compound	symmetry	case	functional	remark	result
single Au atom on freestanding pristine monolayer WS₂ in the 1H phase	-	adsorbed state, 81-atom supercell of the sheet	HSE06+rVV10 on r²SCAN+rVV10 geometries	-	E_HOMO − E_vac (atom side) -5.18 eV; ε_LUMO relative to E_vac on the atom's side -4.03 eV
gas-phase reaction ZnCl2 + H2S → ZnCl(SH) + HCl	-	-	ωB97M(2)//PBE0-D3(BJ)	not checked against measurements	reaction enthalpy ΔH_r at T = 298 K 29.3 kJ/mol
hexagonal aluminum nitride	P6₃mc	B_Al at the PSF on the (112̄0) plane, R = 1/2[11̄01], q = 0	r²SCAN	-	Bader charge on B at the site closest to the fault plane 2.15 e; distance between boron and its closest atom, for B on the site nearest the fault plane 1.639 angstrom; Q_Bader(B), far from the fault 2.18 e; nearest-neighbor distance of B far from the fault 1.661 angstrom; relaxation volume far from the fault -10.2 Å³
isolated neutral N–Se atom pair	-	zero of energy at infinitely separated atoms, lowest electronic state obtained	scalar-relativistic MP2	not checked against measurements	energy relative to the separated atoms at R = 1 Å 34.17 eV; energy relative to the separated atoms at R = 1.1 Å 17.16 eV; energy relative to the separated atoms at R = 1.2 Å 7.083 eV; energy relative to the separated atoms at R = 1.3 Å 1.331 eV; energy relative to the separated atoms at R = 1.4 Å -1.628 eV; energy relative to the separated atoms at R = 1.5 Å -2.604 eV
gaseous SnF4(NMe3)	-	name: tetrafluoro(trimethylamine)tin	ωB97M-V//ωB97X-D3(BJ)	-	N 2p contribution to the orbital from which the electron is removed in vertical ionisation 48 %; H 1s contribution to the orbital from which the electron is removed in vertical ionisation 18 %; F 2p contribution to the orbital from which the electron is removed in vertical ionisation 16 %; C 2p contribution to the orbital from which the electron is removed in vertical ionisation 10 %; root-mean-square orbital radius r_rms of the electron removed by vertical ionization 1.9 angstrom
SiOCH model surface of methylated a-SiO₂ (2.8 Si-CH₃/nm², 1.4 OH/nm²)	-	reaction O-H* + HfCl4 → O-HfCl3* + HCl at a full inhibitor layer of butylphosphonic acid (bound by BuPO3H2 + OH* → PC4H10O3* + H2O; 0.7 per nm²), at a gas pressure of 10 Pa, in a 1.45 nm² simulation cell	transition-state theory on optB88-vdW//r²SCAN+rVV10	not checked against measurements; one patch of a glass that a learned potential made; the slab may have a lower form; with estimated vibrations	log10 of the surface reaction rate constant relative to the adsorbed state, k in s⁻¹, T = 250 °C -3.5
Ni2Si	Pnma	antisite disorder, long-range order parameter 0.91, where 1 is ordered and 0 random	PBEsol	-	N(E_F) 0.48 states/(eV atom); ΔE per atom with respect to the ideal crystal 0.064 eV atom⁻¹
amorphous InGaZnO4 of low density (5.53 g/cm³)	-	O atom (bonded to 3 In and 1 Zn; 3.69 Å from the defect) at interstitial H (charge -1; as a hydroxyl; nearest metals In at 2.6 Å, In at 2.7 Å, In at 2.9 Å, Ga at 3.1 Å and In at 3.3 Å)	r²SCAN	not checked against measurements; a learned potential made the glass; metals trap two of the electrons, and in HSE06 such forms are almost never as stable as charge +1; without the cell's charged background, about 0.2 eV higher per unit of positive charge; with the core hole its sign may differ	O 1s BE shift (initial state only) vs. mean O BE of the defect-free film -0.12 eV; initial-state O 1s core-level binding energy shift relative to the same atom in the defect-free structure -0.06 eV
SiH₂I₂* → SiHI₂* + H* on Co/Si-terminated CoSi(100)	-	-	RPBE//rev-vdW-DF2	it probably has a faster way to split; an earlier saddle may be higher	saddle-point energy with respect to the gaseous reactant -0.61 eV
amorphous In-Ga oxide (In:Ga = 2:1)	-	O atom (bonded to 3 In at 2.05 to 2.14 Å), defect-free, quenched sample 2	LAK on r²SCAN geometries	such values missed their lab check; a learned potential made the glass	nuclear quadrupole coupling constant C_Q of ¹⁷O 2.16 MHz
amorphous InZnO_x (In/Zn = 5/1)	-	O atom (bonded to 4 In; 2.80 Å from the defect) at an O vacancy (charge +2; the missing O was bonded to 3 In and 1 Zn; nearest metals Zn at 2.5 Å, In at 2.6 Å, In at 2.7 Å, In at 2.7 Å and In at 3.0 Å)	HSE06 on r²SCAN geometries	such values missed their lab check; a learned potential made the glass	nuclear quadrupole coupling constant C_Q of ¹⁷O -2.18 MHz
otherwise H-covered Si(001)-2×1	-	reaction SiH3CH3(g) → SiH2CH3* + H* (dissociative adsorption; SiH2CH3 goes to the Ge atom and H to the Si atom) at the two atoms of one dimer (bare Si and bare Ge), 2.36 nm² cell	transition-state theory on ωB97M-V//r²SCAN+rVV10	r2SCAN+rVV10 missed its lab check on barriers	log k (base 10, s⁻¹) referenced to the adsorbed state, T = 800 °C 9.8; log k (base 10, s⁻¹) referenced to the adsorbed state, T = 1000 °C 10.1
O vacancy near the interface of SiO₂ on Si₃N₄	-	interface 2, depth 4.1 Å into a-SiO₂, 2 silicon neighbors	r²SCAN	one site in one model; not converged with the cell's size; the same calculation in HSE06 missed its lab check	defect effective U parameter centered on charge state +1 0.70 eV; defect effective U parameter centered on charge state 0 -0.24 eV
*CH₂CH → *CH₂C + *H over Ru(101̄1)	-	-	harmonic transition-state theory on RPBE//rev-vdW-DF2	-	decadic logarithm of the forward rate coefficient in s⁻¹ at 200 °C 12.1; decadic logarithm of the forward rate coefficient in s⁻¹ at 300 °C 12.3; decadic logarithm of the forward rate coefficient in s⁻¹ at 400 °C 12.5; common logarithm of the rate constant of the back reaction in s⁻¹ per site, at 300 °C and unit coverages 6.7
monoclinic P21/c HfO₂ with 6.25% cation-site Pb doping and 3.12% of O sites vacant for charge compensation	-	zero stress, one Hf₃₀Pb₂O₆₂ special quasirandom structure (SQS)	r²SCAN	not checked against measurements	energy difference from the polar Pca2_1 phase, E − E(Pca2_1) -24.4 meV per formula unit
periodic bulk crystal of In₂O₃	Ia-3	etch reaction 1/2 In2O3(s) + 3 HCl(g) + 2 pyridine(g) → InCl3(py)2(g) + 1.5 H2O(g) (py = pyridine)	HSE06-D3(BJ)//r²SCAN+rVV10	only r2SCAN+rVV10 has a lab check's verdict	overall energy of reaction per atom etched -2.58 eV
tetragonal niobium trialuminide	I4/mmm	Ru-for-Al substitution, Al(4d) site in the D0_22 phase	PBEsol	not checked against measurements	formation energy above that of the most favorable Ru site, at the Al-rich extreme where the formation energy of a native defect falls to zero 3.29 eV; formation energy above that of the most favorable Ru site, at the Nb-rich extreme where the formation energy of a native defect falls to zero 0.00 eV; ΔE_f relative to the most stable Ru site (midpoint chemical potentials) 1.25 eV
the reaction Ta(NH2)F3* → Ta(NH)F3* + H* on N-terminated ε-TaN(10-11)	-	-	rev-vdW-DF2	-	length of the breaking N-H bond in the transition state 1.35 angstrom; TS imaginary mode frequency with a frozen slab (absolute value) 1243 1/cm; Bader charge on the adsorbate in the transition state (net) -0.74 e; ZPE correction to E_a,fwd -0.20 eV
wurtzite ZnO with Mg on 75% of the cation sites	-	stress-free, one quasi-random Mg36Zn12O48 cell, uniform polarization reversal through the layered hexagonal structure	r²SCAN	not checked against measurements	switching barrier E_b 15.7 meV per formula unit; energy of the switched state relative to the initial state, with the dopant sites unchanged -0.1 meV per formula unit
overlayer of HfO₂ on (001)-oriented GaAs terminated by gallium atoms	-	Hf atom (bonded to 7 O at 2.05 to 2.38 Å and 1 H at 2.43 Å; 2.3 Å into the amorphous HfO2 from the interface) in a stack	PBEsol ΔSCF on HSE06 geometries	atoms' shifts narrowly missed their lab check; one small model of the interface; the frozen core made Hf's shifts 21% too large in test molecules	Hf 4f binding energy shift relative to the average inside the amorphous HfO₂ -0.13 eV; initial-state ΔBE(Hf 4f) vs. mean line in the a-HfO₂ interior 0.05 eV; screening contribution to the Hf 4f binding energy shift relative to the average in the amorphous HfO₂ interior -0.18 eV
trigonal ditantalum nitride	P3̄1m	Siᵢ migration	r²SCAN	-	QTAIM (Bader) net atomic charge of Si at the saddle point -0.47 e; local magnetic moment on Si in the transition state 0.0 μ_B; defect relaxation volume in the saddle-point configuration 15.5 Å³; minimum Si-Ta distance at the transition state 2.22 angstrom; minimum Si-N distance at the transition state 2.76 angstrom
amorphous InGaZnO_x (In/Ga/Zn molar ratio 4/2/3)	-	O atom (bonded to 2 Ga and 1 Zn at 1.80 to 1.98 Å), quenched structure 3, no defects	HSE06 on r²SCAN geometries	such values missed their lab check; a learned potential made the glass	nuclear quadrupole coupling constant C_Q of ¹⁷O 5.59 MHz
amorphous InZnO_x (In/Zn = 1/3)	-	nearest metal to an H on metal at an O vacancy holding one H (charge +1)	HSE06 ΔSCF on r²SCAN geometries	not checked against measurements; a learned potential made the glass; some sites aren't minima in HSE06; some sites include a lasting rearrangement of the glass	Zn 2p binding energy shift scatter (1σ, 12 sites where the selected atom is Zn) 0.26 eV
single C_Si defect 0.5 Å beneath the Si-terminated t-WSi₂(112) surface	-	C displaced from the lattice site after relaxation	rev-vdW-DF2	-	signed vertical distance of C above the clean slab's top atoms -1.13 angstrom; shift of C from its lattice site 0.91 angstrom; minimum C–Si interatomic distance 1.92 angstrom; minimum C–W interatomic distance 2.10 angstrom; Bader charge on C -1.45 e; maximum atomic displacement d_max in the host 0.31 angstrom
the reaction Al(C2H5)* + H* → Al* + C2H6* on NiAl(110)	-	-	non-spin-polarized r²SCAN+rVV10//rev-vdW-DF2	the same calculation in rev-vdW-DF2 missed its lab check; these minima needn't be the lowest	forward reaction barrier relative to the local minimum directly before the TS 1.695 eV; reverse activation barrier from the local minimum immediately after the transition state 1.000 eV
individual K atom on a free-standing 1H-WS₂ membrane with a single-atom W vacancy	-	activated state for permeation through the membrane	r²SCAN+rVV10	-	distance of the atom from the monolayer mid-plane 1.61 angstrom; Bader charge of K 0.76 e; Hirshfeld atomic spin moment, K 0.01 μ_B; total magnetic moment 1 μ_B; minimum K–S distance 2.59 angstrom; minimum K–W distance 3.69 angstrom
unsupported 8-cation-layer (011) slab cleaved from ferroelectric o-ZrO₂ (Pca21)	-	bulk polarization along c, 1×2 supercell, OH⁻ on the positive termination and H⁺ on the negative one, each at a coverage of 3 per 76 Å² cell	r²SCAN+rVV10	not checked against measurements; includes the effect of the field from its faces' net charge; it may have no barrier to the lower form; only metastable	half the slab's total excess 2D stress along the 5.27 Å lattice vector (tensile positive) -0.73 N/m; surface excess stress per side of the slab, at right angles to the 5.27 Å cell axis (negative if compressive) 4.04 N/m; per-face excess shear stress magnitude along the 5.27 Å cell vector 0.16 N/m
adlayer of Cp on Si-terminated HfSi(210) (axes b < c < a)	-	slab area 2.14 × 10⁻¹⁴ cm² per cell	optB88-vdW//rev-vdW-DF2	not checked against measurements; at best metastable in rev-vdW-DF2; a forced packing, past saturation; lies above a mixture of thinner and denser layers in rev-vdW-DF2	ΔE_f per adsorbate at 4.2 nm^-2 vs. CH₄(g) and H₂(g), mean 5.11 eV
Al(CH₂CHCH₂)I₂/IrAl(110) with mixed Al/Ir termination	-	-	detailed balance with unit sticking on r²SCAN+rVV10//rev-vdW-DF2	the same calculation in rev-vdW-DF2 missed its lab check on binding energies	log10(k_d/s⁻¹) for desorption at 200 °C -24.3; log10(k_d/s⁻¹) for desorption at 300 °C -16.7; log10(k_d/s⁻¹) for desorption at 400 °C -11.4
gas-phase abstraction Mo(PhEt)2 + OH → Mo(cyclo[C(CHCH3)CHCHCHCHCH])(PhEt) + H2O	-	PhEt: ethylbenzene	transition-state theory with Eckart tunneling on r²SCAN-D4//ωB97X-D3(BJ)	not checked against measurements; in ωB97M-V at 300 °C it's limited by collisions, so only an upper bound; overstated, as the saddle lies below the reactants	log₁₀[k_∞(100 °C)/(cm³ molec⁻¹ s⁻¹)] -9.3; log₁₀[k_∞(200 °C)/(cm³ molec⁻¹ s⁻¹)] -9.2; log₁₀[k_∞(300 °C)/(cm³ molec⁻¹ s⁻¹)] -9.2; log₁₀[k_∞(400 °C)/(cm³ molec⁻¹ s⁻¹)] -9.1
non-crystalline Al₂O₃ on (001)-oriented In₂O₃ in the bixbyite structure	-	O atom (bonded to 2 Al at 1.77 to 1.79 Å and 2 In at 2.23 to 2.46 Å; 4.4 Å from the defect's centre; at the interface) at an O vacancy (charge +2; 1.2 Å into the amorphous Al2O3 from the interface) in a stack	HSE06 ΔSCF	atoms' shifts narrowly missed their lab check; one small model of the interface; not converged with the cell's size	core-level O 1s binding-energy shift (relative to the mean line inside the bixbyite In2O3 without the defect) 1.55 eV
reaction CH₃* + O* → CH₂* + OH* on the Rh(211) surface	-	-	harmonic transition-state theory on r²SCAN+rVV10//rev-vdW-DF2	the same calculation in rev-vdW-DF2 missed its lab check on barriers; the slab's lower magnetic state isn't used	log₁₀(k_1/s⁻¹), forward step, per site with θ = 1 for each adsorbed reactant, T = 200 °C 1.9; log₁₀(k_1/s⁻¹), forward step, per site with θ = 1 for each adsorbed reactant, T = 300 °C 3.7; log₁₀(k_1/s⁻¹), forward step, per site with θ = 1 for each adsorbed reactant, T = 400 °C 5.0; common logarithm of the rate constant of the back reaction in s⁻¹ per site, at 300 °C and unit coverages 1.7